We ran HSE06 on Mo(i) in bromellite (BeO) (remark: a lower state may be missing; the carriers may be the host's own; a charge may not be stable; the guest may have taken a host atom's site; a further charge may be stable; this method missed its lab check) and found that its highest stable defect charge state is 5 e. When H(i) in tungstenite (WS2) (space group P63/mmc, hexagonal) is calculated with HSE06 (remark: not checked against measurements), the highest stable defect charge state is 1 e and the lowest thermodynamically stable charge state is -1 e. We ran DD-RSH-CAM on Cr(i) in wurtzite CdS (remark: a lower state may be missing; a further charge may be stable; this method missed its lab check) and found that its highest stable defect charge state is 2 e and its lowest thermodynamically stable charge state is 0.00 e. We ran r2SCAN with HSE06 band edges on Zr(Si) in α-Si3N4 (6c Wyckoff site, 4 N neighbors, mean distance 1.74 Å) (remark: a further charge may be stable) and found that its highest stable defect charge state is 0.00 e.